Calculated properties

According to harmonic transition-state theory on RPBE//rev-vdW-DF2, the reaction Ru(EtCp)(dmpd)* + O* → Ru(cyclo[C(CHCH3)CHCHCHCH])(dmpd)* + OH* on Ru(0001) (dmpd: 2,4-dimethylpentadienyl) (remark: an adsorbed state has a lower form, perhaps behind a barrier; no saddle, and the path may rise further) has a common logarithm of the rate constant of the forward reaction in s⁻¹ per site, at 200 °C and unit coverages of -1.2, a common logarithm of the rate constant of the forward reaction in s⁻¹ per site, at 300 °C and unit coverages of 1.2 and a common logarithm of the rate constant of the forward reaction in s⁻¹ per site, at 400 °C and unit coverages of 2.9.

At the harmonic transition-state theory on optB88-vdW//rev-vdW-DF2 level, the reaction AlBr* → Al* + Br* on Mo(321) (remark: the same calculation in rev-vdW-DF2 missed its lab check on barriers) shows a base-10 logarithm of the forward reaction rate constant in s⁻¹ at 200 °C of 11.6, a base-10 logarithm of the forward reaction rate constant in s⁻¹ at 300 °C of 11.7, a base-10 logarithm of the forward reaction rate constant in s⁻¹ at 400 °C of 11.8, a log10 k_b (s⁻¹ per site, unit coverages) at 300 °C of 7.9 and a common logarithm of the reaction probability per molecule striking the surface from the gas at 300 °C of 0.0.

At the harmonic transition-state theory on r2SCAN+rVV10//rev-vdW-DF2 level, the reaction Rh(cod)(Cp)* → Rh(cyclo[CH2CH2CHCHCH2CHCHCH])(Cp)* + H* on Rh(111) precovered with 5.1 O per nm² (1.57 nm² cell, cod: 1,5-cyclooctadiene) (remark: the same calculation in rev-vdW-DF2 missed its lab check on clean surfaces' barriers; the slab's lower magnetic state isn't used; may be too fast, as any rise to the separated fragments isn't counted) shows a base-10 logarithm of the forward reaction rate constant in s⁻¹ at 200 °C of 5.5, a base-10 logarithm of the forward reaction rate constant in s⁻¹ at 300 °C of 6.9 and a base-10 logarithm of the forward reaction rate constant in s⁻¹ at 400 °C of 7.9.

At the harmonic transition-state theory on RPBE//rev-vdW-DF2 level, scission of a ring bond in cyclo[CCCH₂CHCCCH₂CH]*, yielding CCH₂CHCCCH₂CHC*, on Ir(111) shows a base-10 logarithm of the forward reaction rate constant in s⁻¹ at 200 °C of 0.6, a base-10 logarithm of the forward reaction rate constant in s⁻¹ at 300 °C of 2.9, a base-10 logarithm of the forward reaction rate constant in s⁻¹ at 400 °C of 4.5 and a log10(k_rev/s⁻¹) at 300 °C of -3.9.